DFT results

r2SCAN+rVV10 gives AuLiCsSb (space group R3m) a mean Bader charge (Cs) of 0.73 e, a mean Bader charge (Li) of 0.87 e, a mean Bader charge (Au) of -0.92 e and a mean Bader charge (Sb) of -0.68 e.
r2SCAN predicts that Pd3Zr2Mg (space group P-3m1) has a mean Bader charge (Mg) of 1.57 e, a mean Bader charge (Zr) of 1.62 e and a mean Bader charge (Pd) of -1.60 e.
r2SCAN gives SnCrRu2 (space group Fm-3m) a mean Bader charge (Ru) of -0.75 e, a mean Bader charge (Cr) of 0.93 e and a mean Bader charge (Sn) of 0.57 e.
r2SCAN gives ZrSe2O8 (space group Pnma) a mean Bader charge (Zr) of 2.83 e, a mean Bader charge (Se) of 3.09 e and a mean Bader charge (O) of -1.13 e.
r2SCAN gives Zn4ScCa3 (space group P4/mmm) a mean Bader charge (Ca) of 1.28 e, a mean Bader charge (Sc) of 1.43 e and a mean Bader charge (Zn) of -1.32 e.
r2SCAN predicts that TiNa2O3 (space group C2/c) has a mean Bader charge (Na) of 0.87 e, a mean Bader charge (Ti) of 2.24 e and a mean Bader charge (O) of -1.33 e.
r2SCAN+rVV10 predicts that C22H28N2O4 (space group P-1) has a mean Bader charge (C) of 0.23 e, a mean Bader charge (H) of 0.08 e, a mean Bader charge (O) of -1.18 e and a mean Bader charge (N) of -1.29 e.
r2SCAN+rVV10 gives Cs6I3Br2F (space group C2/m) a mean Bader charge (Cs) of 0.83 e, a mean Bader charge (I) of -0.80 e, a mean Bader charge (Br) of -0.83 e and a mean Bader charge (F) of -0.90 e.
r2SCAN gives In5CuS8 (space group P-42m) a mean Bader charge (Cu) of 0.53 e, a mean Bader charge (In) of 1.32 e and a mean Bader charge (S) of -0.89 e.
r2SCAN predicts that Zn4Cu2Ti (space group Cmmm) has a mean Bader charge (Ti) of 1.25 e, a mean Bader charge (Cu) of -0.54 e and a mean Bader charge (Zn) of -0.04 e.
r2SCAN predicts that LaGa (space group Pm-3m) has a mean Bader charge (La) of 1.21 e and a mean Bader charge (Ga) of -1.21 e.
r2SCAN predicts that InNb6Ta (space group Pm-3) has a mean Bader charge (Ta) of -0.38 e, a mean Bader charge (Nb) of 0.22 e and a mean Bader charge (In) of -0.94 e.
r2SCAN+rVV10 predicts that PaTh3Se4 (space group I4/mmm) has a mean Bader charge (Th) of 1.68 e, a mean Bader charge (Pa) of 1.57 e and a mean Bader charge (Se) of -1.65 e.
r2SCAN gives Zn5Pt5La2 (space group Pmmm) a mean Bader charge (La) of 1.61 e, a mean Bader charge (Pt) of -0.92 e and a mean Bader charge (Zn) of 0.28 e.
r2SCAN predicts that CaLaAg4 (space group F-43m) has a mean Bader charge (Ca) of 1.35 e, a mean Bader charge (La) of 1.31 e and a mean Bader charge (Ag) of -0.66 e.
r2SCAN gives Ga8Mo3 (space group C2/m) a mean Bader charge (Mo) of 0.09 e and a mean Bader charge (Ga) of -0.03 e.
r2SCAN+rVV10 gives C6H4Cu2N2S2 (space group Ama2) a mean Bader charge (Cu) of 0.60 e, a mean Bader charge (C) of 0.24 e, a mean Bader charge (N) of -1.37 e, a mean Bader charge (H) of 0.09 e and a mean Bader charge (S) of -0.12 e.
r2SCAN gives Sc6CN2 (space group C2/m) a mean Bader charge (Sc) of 1.40 e, a mean Bader charge (C) of -2.36 e and a mean Bader charge (N) of -2.06 e.
r2SCAN predicts that La2CaN2 (space group Immm) has a mean Bader charge (Ca) of 1.34 e, a mean Bader charge (La) of 1.36 e and a mean Bader charge (N) of -1.87 e.
r2SCAN predicts that PdGa5 (space group I4/mcm) has a mean Bader charge (Pd) of -0.89 e and a mean Bader charge (Ga) of 0.18 e.
r2SCAN+rVV10 gives Bi3Y4Se (space group Cmmm) a mean Bader charge (Y) of 1.71 e, a mean Bader charge (Bi) of -1.75 e and a mean Bader charge (Se) of -1.56 e.
r2SCAN gives Ag2CuSc8 (space group C2/m) a mean Bader charge (Sc) of 1.15 e, a mean Bader charge (Cu) of -3.18 e and a mean Bader charge (Ag) of -3.03 e.
r2SCAN gives La3Al3Ge2 (space group Cmcm) a mean Bader charge (La) of 1.31 e and a mean Bader charge (Ge) of -2.17 e.
r2SCAN gives Al5InCa3Ba2 (space group P-6m2) a mean Bader charge (Ba) of 1.03 e, a mean Bader charge (Ca) of 1.29 e, a mean Bader charge (In) of -2.11 e and a mean Bader charge (Al) of -0.76 e.